DFT results

We ran r²SCAN + harmonic transition-state theory on a threefold-coordinated Si atom (Si_3≡Si•) near the interface of HfO2/SiO2 on Si(001) (0.6 Å into the Si from interface 4, the lower (001) face of Si against SiO2, total charge 0, reaction: Si• + NH3 → Si-NH2 + H) (remark: one path at one site in one model; the released atom ends up bonded, not free; the bonds that change differ from those named; only H's modes are counted; no tunnelling; not checked against measurements) and found that its deuterium kinetic isotope effect (kH/kD) on the forward rate constant at 125 °C is 7.2 and its deuterium kinetic isotope effect (kH/kD) on the forward rate constant at 400 °C is 3.1.

When a regular Zn-O bond near the interface of amorphous SiO2 on amorphous InGaZnO4 (0.6 Å into the amorphous SiO2 from interface 1, total charge 0, reaction: Zn-O + HCl → Zn-Cl + H-O) is calculated with r²SCAN + harmonic transition-state theory (remark: one path at one site in one model; only H's modes are counted, with one too many at the saddle; no tunnelling; not checked against measurements), the deuterium kinetic isotope effect (kH/kD) on the forward rate constant at 125 °C is 0.8, the deuterium kinetic isotope effect (kH/kD) on the forward rate constant at 400 °C is 0.9, the KIE (kH/kD) of the reverse reaction at 125 °C is 1.5 and the KIE (kH/kD) of the reverse reaction at 400 °C is 1.3.

We ran r²SCAN + harmonic transition-state theory on a near-interface dangling-bond defect on a Si atom bonded to three O atoms, in SiO2 on the polar (0001)/(000-1) surfaces of 4H-SiC (4.6 Å into the amorphous SiO2 from interface 1, the Si face, (0001), of 4H-SiC against SiO2, total charge 0, reaction: Si-H + H′2 → Si-H′ + HH′) (remark: one path at one site in one model; only H's modes are counted; no tunnelling; the same calculation in HSE06 missed its lab check) and found that its deuterium kinetic isotope effect (kH/kD) on the forward rate constant at 125 °C is 1.6, its deuterium kinetic isotope effect (kH/kD) on the forward rate constant at 400 °C is 1.8, its KIE (kH/kD) of the reverse reaction at 125 °C is 1.6 and its KIE (kH/kD) of the reverse reaction at 400 °C is 1.8.

When a Si dangling bond (backed by three O) near the interface of SiO2 on Si(001) (model 2) (2.6 Å into the amorphous SiO2 from interface 1, total charge 0, reaction: among the atoms of Si• + HCl, a step that breaks H-Cl and Si-H and forms Si-H and Si-Cl) is calculated with r²SCAN + harmonic transition-state theory (remark: one path at one site in one model; a more direct path may be much lower; only H's modes are counted, with one too many at the saddle; no tunnelling; not checked against measurements), the deuterium kinetic isotope effect (kH/kD) on the forward rate constant at 125 °C is 1.2, the deuterium kinetic isotope effect (kH/kD) on the forward rate constant at 400 °C is 1.1, the KIE (kH/kD) of the reverse reaction at 125 °C is 0.6 and the KIE (kH/kD) of the reverse reaction at 400 °C is 0.8.

When oxygen vacancy near the a-HfO2/a-InGa3Zn2O8 interface (2.5 Å into the amorphous InGa3Zn2O8 from interface 1, total charge 0, reaction: the O vacancy + H2 → 2 H on its cations) is calculated with r²SCAN + harmonic transition-state theory (remark: one path at one site in one model; only H's modes are counted; no tunnelling; not checked against measurements), the deuterium kinetic isotope effect (kH/kD) on the forward rate constant at 125 °C is 2.4, the deuterium kinetic isotope effect (kH/kD) on the forward rate constant at 400 °C is 2.1, the KIE (kH/kD) of the reverse reaction at 125 °C is 1.6 and the KIE (kH/kD) of the reverse reaction at 400 °C is 1.5.

When an N DB with two Si back bonds near the Si3N4/(001) Si interface (1.6 Å into the amorphous Si3N4 from interface 1, total charge +1, reaction: among the atoms of N-H + H on an anion, a step that breaks Si-Si, N-H and N-H and forms Si-N, Si-H and N-H) is calculated with r²SCAN + harmonic transition-state theory (remark: one path at one site in one model; a more direct path may be much lower; more than one step, with one saddle converged; only H's modes are counted; no tunnelling; not checked against measurements), the deuterium kinetic isotope effect (kH/kD) on the forward rate constant at 125 °C is 7.6, the deuterium kinetic isotope effect (kH/kD) on the forward rate constant at 400 °C is 3.2, the KIE (kH/kD) of the reverse reaction at 125 °C is 3.9 and the KIE (kH/kD) of the reverse reaction at 400 °C is 2.3.

We ran r²SCAN + harmonic transition-state theory on host O atom near the interface of a-HfO2 on a-In3GaZn2O8 (4.0 Å into the amorphous In3GaZn2O8 from interface 1, total charge +1, reaction: O-H → H on another O, sought towards the channel's middle) (remark: one path at one site in one model; only H's modes are counted, with one too many at the saddle; no tunnelling; not checked against measurements) and found that its deuterium kinetic isotope effect (kH/kD) on the forward rate constant at 125 °C is 2.0 and its deuterium kinetic isotope effect (kH/kD) on the forward rate constant at 400 °C is 1.5.

We ran r²SCAN + harmonic transition-state theory on a near-interface Si dangling bond backed by three Si, HfO2 on Si(001) (0.7 Å into the Si from interface 2, the lower (001) face of Si against HfO2, total charge 0, reaction: Si• + H2 → Si-H + H) (remark: one path at one site in one model; the released atom ends up bonded, not free; only H's modes are counted; no tunnelling; the same calculation in HSE06 missed its lab check) and found that its deuterium kinetic isotope effect (kH/kD) on the forward rate constant at 125 °C is 3.7, its deuterium kinetic isotope effect (kH/kD) on the forward rate constant at 400 °C is 2.6, its KIE (kH/kD) of the reverse reaction at 125 °C is 2.7 and its KIE (kH/kD) of the reverse reaction at 400 °C is 1.9.

When a regular Si-O bond near the interface of HfO2/SiO2 on Si0.75Ge0.25(001) strained to Si (0.5 Å into the amorphous SiO2 from interface 1, the upper (001) face of Si0.75Ge0.25 against SiO2, total charge 0, reaction: Si-O + H2O → Si-OH + H-O) is calculated with r²SCAN + harmonic transition-state theory (remark: one path at one site in one model; only H's modes are counted; no tunnelling; not checked against measurements), the deuterium kinetic isotope effect (kH/kD) on the forward rate constant at 125 °C is 3.3 and the deuterium kinetic isotope effect (kH/kD) on the forward rate constant at 400 °C is 2.1.

We ran r²SCAN + harmonic transition-state theory on oxygen vacancy near the a-Hf0.5Zr0.5O2/a-SiO2 interface (1.2 Å into the amorphous Hf0.5Zr0.5O2 from interface 1, total charge +1, reaction: H in the O vacancy → the vacancy + H on a nearby anion) (remark: one path at one site in one model; only H's modes are counted; no tunnelling; not checked against measurements) and found that its deuterium kinetic isotope effect (kH/kD) on the forward rate constant at 125 °C is 0.9, its deuterium kinetic isotope effect (kH/kD) on the forward rate constant at 400 °C is 1.1, its KIE (kH/kD) of the reverse reaction at 125 °C is 2.1 and its KIE (kH/kD) of the reverse reaction at 400 °C is 1.7.

When a near-interface Si dangling bond backed by three Si, Si2N2O on Si(001) (1.0 Å into the Si from interface 2, total charge -1, reaction: Si-H → H in one of that atom's back bonds) is calculated with r²SCAN + harmonic transition-state theory (remark: one path at one site in one model; a carrier stays in the bands, so the reacting atoms have another charge; only H's modes are counted; no tunnelling; the same calculation in HSE06 missed its lab check), the deuterium kinetic isotope effect (kH/kD) on the forward rate constant at 125 °C is 1.9, the deuterium kinetic isotope effect (kH/kD) on the forward rate constant at 400 °C is 1.6, the KIE (kH/kD) of the reverse reaction at 125 °C is 1.4 and the KIE (kH/kD) of the reverse reaction at 400 °C is 1.4.

When an O vacancy in the near-interface region of SiO2 on strained Si0.75Ge0.25(001) (matched to Si) (0.9 Å into the Si0.75Ge0.25 from interface 1, total charge 0, reaction: Si-Si + H2 → Si-H + H-Si) is calculated with r²SCAN + harmonic transition-state theory (remark: one path at one site in one model; the reactants have a lower arrangement; only H's modes are counted; no tunnelling; not checked against measurements), the deuterium kinetic isotope effect (kH/kD) on the forward rate constant at 125 °C is 2.2 and the deuterium kinetic isotope effect (kH/kD) on the forward rate constant at 400 °C is 2.1.

We ran r²SCAN + harmonic transition-state theory on oxygen vacancy near the a-HfO2/a-InGaZn4O7 interface (0.2 Å into the amorphous HfO2 from interface 1, total charge +1, reaction: H in the O vacancy → the vacancy + H on a nearby anion) (remark: one path at one site in one model; a lower spin state wasn't relaxed; only H's modes are counted; no tunnelling; not checked against measurements) and found that its deuterium kinetic isotope effect (kH/kD) on the forward rate constant at 125 °C is 2.0 and its deuterium kinetic isotope effect (kH/kD) on the forward rate constant at 400 °C is 1.6.

We ran r²SCAN + harmonic transition-state theory on As_2O≡Ga• near Al2O3 on cation-terminated In0.5Ga0.5As(001) (0.5 Å into the In0.5Ga0.5As from interface 2, the lower cation-terminated (001) face of In0.5Ga0.5As against Al2O3, total charge +1, reaction: Ga-H + H in a bond of the channel → bare Ga + H2) (remark: one path at one site in one model; the bonds that change differ from those named; only H's modes are counted; no tunnelling; not checked against measurements) and found that its deuterium kinetic isotope effect (kH/kD) on the forward rate constant at 125 °C is 1.7, its deuterium kinetic isotope effect (kH/kD) on the forward rate constant at 400 °C is 1.6, its KIE (kH/kD) of the reverse reaction at 125 °C is 2.2 and its KIE (kH/kD) of the reverse reaction at 400 °C is 2.0.

When an O vacancy near the interface of amorphous ZrO2 on amorphous SiO2 (5.6 Å into the amorphous ZrO2 from interface 1, total charge +1, reaction: H in the O vacancy → the vacancy + H on a nearby anion) is calculated with r²SCAN + harmonic transition-state theory (remark: one path at one site in one model; only H's modes are counted; no tunnelling; not checked against measurements), the deuterium kinetic isotope effect (kH/kD) on the forward rate constant at 125 °C is 1.7 and the deuterium kinetic isotope effect (kH/kD) on the forward rate constant at 400 °C is 1.5.

When an In dangling bond (backed by two As and two O) near the interface of Al2O3 on In-terminated InAs(001) (1.0 Å into the InAs from interface 1, the upper cation-terminated (001) face of InAs against Al2O3, total charge 0, reaction: In• + H2 → In-H + H) is calculated with r²SCAN + harmonic transition-state theory (remark: one path at one site in one model; the released atom ends up bonded, not free; may include a change elsewhere in the stack; a carrier stays in the bands, so the reacting atoms have another charge; only H's modes are counted; no tunnelling; not checked against measurements), the deuterium kinetic isotope effect (kH/kD) on the forward rate constant at 125 °C is 4.6, the deuterium kinetic isotope effect (kH/kD) on the forward rate constant at 400 °C is 2.9, the KIE (kH/kD) of the reverse reaction at 125 °C is 3.0 and the KIE (kH/kD) of the reverse reaction at 400 °C is 2.0.

We ran r²SCAN + harmonic transition-state theory on an N dangling bond bonded to three Ga in the Al2O3/GaN(0001) interfacial region (1.1 Å into the GaN from interface 2, the N face, (000-1), of GaN against Al2O3, total charge 0, reaction: N-H + H′2 → N-H′ + HH′) (remark: one path at one site in one model; only H's modes are counted; no tunnelling; not checked against measurements) and found that its deuterium kinetic isotope effect (kH/kD) on the forward rate constant at 125 °C is 2.8, its deuterium kinetic isotope effect (kH/kD) on the forward rate constant at 400 °C is 2.4, its KIE (kH/kD) of the reverse reaction at 125 °C is 2.8 and its KIE (kH/kD) of the reverse reaction at 400 °C is 2.4.

When a Ge dangling bond (backed by three Ge) near the interface of Al2O3 on Ge(001) (0.6 Å into the Ge from interface 2, the lower (001) face of Ge against Al2O3, total charge 0, reaction: Ge• + H2 → Ge-H + H) is calculated with r²SCAN + harmonic transition-state theory (remark: one path at one site in one model; the released atom ends up bonded, not free; an end point may not be fully relaxed; only H's modes are counted; no tunnelling; not checked against measurements), the deuterium kinetic isotope effect (kH/kD) on the forward rate constant at 125 °C is 5.0 and the deuterium kinetic isotope effect (kH/kD) on the forward rate constant at 400 °C is 2.9.

We ran r²SCAN + harmonic transition-state theory on oxygen vacancy near the a-La2O3/a-SiO2 interface (0.3 Å into the amorphous SiO2 from interface 1, total charge +1, reaction: H in the O vacancy → the vacancy + H on a nearby anion) (remark: one path at one site in one model; only H's modes are counted; no tunnelling; not checked against measurements) and found that its deuterium kinetic isotope effect (kH/kD) on the forward rate constant at 125 °C is 2.3 and its deuterium kinetic isotope effect (kH/kD) on the forward rate constant at 400 °C is 1.8.

We ran r²SCAN + harmonic transition-state theory on a regular In–O linkage near the interface of an amorphous Al2O3 film on a bixbyite In2O3(001) surface (0.3 Å into the amorphous Al2O3 from interface 1, total charge 0, reaction: In-O + H2 → In-H + H-O) (remark: one path at one site in one model; the bonds that change differ from those named; only H's modes are counted; no tunnelling; not checked against measurements) and found that its deuterium kinetic isotope effect (kH/kD) on the forward rate constant at 125 °C is 2.3 and its deuterium kinetic isotope effect (kH/kD) on the forward rate constant at 400 °C is 2.1.

We ran r²SCAN + harmonic transition-state theory on oxygen vacancy near the a-Al2O3/a-In3GaZn2O8 interface (5.2 Å into the amorphous Al2O3 from interface 1, total charge +2, reaction: H in the O vacancy + H on a nearby anion → the vacancy + H2) (remark: one path at one site in one model; may include a change elsewhere in the stack; only H's modes are counted; no tunnelling; not checked against measurements) and found that its deuterium kinetic isotope effect (kH/kD) on the forward rate constant at 125 °C is 3.4, its deuterium kinetic isotope effect (kH/kD) on the forward rate constant at 400 °C is 2.3, its KIE (kH/kD) of the reverse reaction at 125 °C is 1.9 and its KIE (kH/kD) of the reverse reaction at 400 °C is 1.9.

When oxygen vacancy near the a-ZrO2/a-Al2O3 interface (1.9 Å into the amorphous Al2O3 from interface 1, total charge +1, reaction: H in the O vacancy → the vacancy + H on a nearby anion) is calculated with r²SCAN + harmonic transition-state theory (remark: one path at one site in one model; the reactants have a lower arrangement; only H's modes are counted; no tunnelling; not checked against measurements), the deuterium kinetic isotope effect (kH/kD) on the forward rate constant at 125 °C is 1.7 and the deuterium kinetic isotope effect (kH/kD) on the forward rate constant at 400 °C is 1.5.

When a Si dangling bond (backed by three N) near the interface of SiO2 on Si3N4 (2.0 Å into the amorphous Si3N4 from interface 1, total charge 0, reaction: Si-H → bare Si + H on a nearby anion) is calculated with r²SCAN + harmonic transition-state theory (remark: one path at one site in one model; only H's modes are counted; no tunnelling; not checked against measurements), the deuterium kinetic isotope effect (kH/kD) on the forward rate constant at 125 °C is 2.0 and the deuterium kinetic isotope effect (kH/kD) on the forward rate constant at 400 °C is 1.7.

We ran r²SCAN + harmonic transition-state theory on oxygen vacancy near the a-Al2O3/a-InGa3Zn2O8 interface (2.3 Å into the amorphous InGa3Zn2O8 from interface 2, total charge +2, reaction: H in the O vacancy + H on a nearby anion → the vacancy + H2) (remark: one path at one site in one model; the H2 is bound to the site; more than one step, with one saddle converged; the reactants have a lower arrangement; only H's modes are counted, with one too many at the saddle; no tunnelling; not checked against measurements) and found that its deuterium kinetic isotope effect (kH/kD) on the forward rate constant at 125 °C is 1.8 and its deuterium kinetic isotope effect (kH/kD) on the forward rate constant at 400 °C is 1.3.

We ran r²SCAN + harmonic transition-state theory on a regular In-O bond near the interface of amorphous Al2O3 on amorphous InGaZnO4 (2.0 Å into the amorphous InGaZnO4 from interface 1, total charge 0, reaction: In-O + H2O → In-OH + H-O) (remark: one path at one site in one model; the bonds that change differ from those named; only H's modes are counted, with one too many at the saddle; no tunnelling; not checked against measurements) and found that its deuterium kinetic isotope effect (kH/kD) on the forward rate constant at 125 °C is 0.9, its deuterium kinetic isotope effect (kH/kD) on the forward rate constant at 400 °C is 0.9, its KIE (kH/kD) of the reverse reaction at 125 °C is 0.9 and its KIE (kH/kD) of the reverse reaction at 400 °C is 0.9.

We ran r²SCAN + harmonic transition-state theory on oxygen vacancy near the a-HfO2/a-In2O3 interface (6.5 Å into the amorphous In2O3 from interface 2, total charge 0, reaction: the O vacancy + H2 → 2 H on its cations) (remark: one path at one site in one model; only H's modes are counted; no tunnelling; not checked against measurements) and found that its deuterium kinetic isotope effect (kH/kD) on the forward rate constant at 125 °C is 4.2, its deuterium kinetic isotope effect (kH/kD) on the forward rate constant at 400 °C is 2.7, its KIE (kH/kD) of the reverse reaction at 125 °C is 2.5 and its KIE (kH/kD) of the reverse reaction at 400 °C is 1.8.

We ran r²SCAN + harmonic transition-state theory on oxygen vacancy near the a-HfO2/a-SiO2 interface (2.0 Å into the amorphous HfO2 from interface 1, total charge +1, reaction: H in the O vacancy → the vacancy + H on a nearby anion) (remark: one path at one site in one model; only H's modes are counted; no tunnelling; not checked against measurements) and found that its deuterium kinetic isotope effect (kH/kD) on the forward rate constant at 125 °C is 1.8 and its deuterium kinetic isotope effect (kH/kD) on the forward rate constant at 400 °C is 1.6.

We ran r²SCAN + harmonic transition-state theory on an interfacial Ge dangling bond (Si₂Ge back-bonds) at SiO2 on unstrained Si0.5Ge0.5(001) (0.9 Å into the Si0.5Ge0.5 from interface 1, total charge +1, reaction: Ge-H + H in a bond of the channel → bare Ge + H2) (remark: one path at one site in one model; only H's modes are counted; no tunnelling; the same calculation in HSE06 missed its lab check) and found that its deuterium kinetic isotope effect (kH/kD) on the forward rate constant at 125 °C is 3.1, its deuterium kinetic isotope effect (kH/kD) on the forward rate constant at 400 °C is 2.0, its KIE (kH/kD) of the reverse reaction at 125 °C is 4.1 and its KIE (kH/kD) of the reverse reaction at 400 °C is 2.7.

When an As dangling bond (backed by two Ga and one Al) near the interface of Al2O3 on As-terminated GaAs(001) (1.0 Å into the GaAs from interface 2, the lower As-terminated (001) face of GaAs against Al2O3, total charge 0, reaction: among the atoms of As• + HF, a step that breaks As-H and Al-F and forms As-H and Al-F) is calculated with r²SCAN + harmonic transition-state theory (remark: one path at one site in one model; a more direct path may be much lower; an end point may not be fully relaxed; more than one step, with one saddle converged; only H's modes are counted, with one too many at the saddle; no tunnelling; not checked against measurements), the deuterium kinetic isotope effect (kH/kD) on the forward rate constant at 125 °C is 0.9, the deuterium kinetic isotope effect (kH/kD) on the forward rate constant at 400 °C is 1.0, the KIE (kH/kD) of the reverse reaction at 125 °C is 1.0 and the KIE (kH/kD) of the reverse reaction at 400 °C is 1.0.

We ran r²SCAN + harmonic transition-state theory on silicon dangling bond with two Si neighbors and one O neighbor, near the interface between Si(001) and Al2O3 (0.6 Å into the Si from interface 1, the upper (001) face of Si against Al2O3, total charge 0, reaction: Si-H + H2O → Si-OH + H2) (remark: one path at one site in one model; only H's modes are counted; no tunnelling; not checked against measurements) and found that its deuterium kinetic isotope effect (kH/kD) on the forward rate constant at 125 °C is 2.2, its deuterium kinetic isotope effect (kH/kD) on the forward rate constant at 400 °C is 1.7, its KIE (kH/kD) of the reverse reaction at 125 °C is 1.0 and its KIE (kH/kD) of the reverse reaction at 400 °C is 1.3.

When germanium dangling bond with two Ge neighbors and one O neighbor, near the interface between Ge(001) and GeO2 (0.9 Å into the Ge from interface 1, total charge +1, reaction: Ge-H → bare Ge + H in a nearby bond) is calculated with r²SCAN + harmonic transition-state theory (remark: one path at one site in one model; more than one step, with one saddle converged; a carrier stays in the bands, so the reacting atoms have another charge; only H's modes are counted; no tunnelling; not checked against measurements), the deuterium kinetic isotope effect (kH/kD) on the forward rate constant at 125 °C is 2.0, the deuterium kinetic isotope effect (kH/kD) on the forward rate constant at 400 °C is 1.7, the KIE (kH/kD) of the reverse reaction at 125 °C is 1.5 and the KIE (kH/kD) of the reverse reaction at 400 °C is 1.5.

When a Si dangling bond (backed by three N) near the interface of Si3N4 on the polar faces of Al0.25Ga0.75N (1.0 Å into the amorphous Si3N4 from interface 2, the N face, (000-1), of Al0.25Ga0.75N against Si3N4, total charge +1, reaction: Si-H + H on an anion → bare Si + H2) is calculated with r²SCAN + harmonic transition-state theory (remark: one path at one site in one model; only H's modes are counted, with one too many at the saddle; no tunnelling; not checked against measurements), the deuterium kinetic isotope effect (kH/kD) on the forward rate constant at 125 °C is 2.2 and the deuterium kinetic isotope effect (kH/kD) on the forward rate constant at 400 °C is 1.4.